DFT results

* TaPt3 (space group No. 221): r2SCAN density ρ 20.32 g/cm³, cohesive energy (E_coh) 6.82 eV per atom, density of states at the Fermi energy 1.307 per eV per atom
* ZrGe2O6 (space group No. 146): r2SCAN density ρ 5.41 g/cm³, energy relative to the most stable decomposition products 127 meV per atom, cohesive energy (E_coh) 5.73 eV per atom